First-principles data

crystal  space group  case  functional  remark  result
HBr-covered rutile TiO<sub>2</sub>(110) (3.5 HBr/nm², initially bare)  -  removal of one surface atom as H2O(g), surface area of 1.15 nm² per cell  r2SCAN+rVV10  not checked against measurements; an upper bound; sensitive to the slab's thickness  energy cost of removal at the easiest site found, with any ligands abstracted from the surface 2.38 eV
surface reaction CH3C(C)N_ads → CH3CC_ads + N_ads on single-crystal Mo(321)  -  -  optB88-vdW//rev-vdW-DF2  the same calculation in rev-vdW-DF2 missed its lab check  activation energy (E<sub>a</sub>) relative to the adsorbed reactant state 0.91 eV
cubic CoAl (cobalt aluminide)  Pm-3m, No. 221  suspended (100)-oriented film, 0.42 nm in thickness,, atomic layers: 3, termination: Al on both faces  r2SCAN on rescaled PBEsol geometries  -  maximum magnetic moment per atomic site 0.98 Bohr magnetons; minimum atomic magnetic moment m<sub>min</sub> (negative when opposite to the largest moment) 0.04 Bohr magnetons; sum of local magnetic moments per 3-atom cell 1.06 Bohr magnetons
rhombohedral ZnInGaO<sub>4</sub> (indium gallium zinc oxide)  R3m, No. 160  vanadium on the gallium site  HSE06  -  minimum V–O interatomic distance in charge state +2 1.75 angstrom; V off-site displacement, q = +2 0.03 angstrom; minimum V–O interatomic distance in charge state +1 1.76 angstrom; V off-site displacement, q = +1 0.06 angstrom; minimum V–O interatomic distance in charge state 0 1.92 angstrom; V off-site displacement, q = 0 0.05 angstrom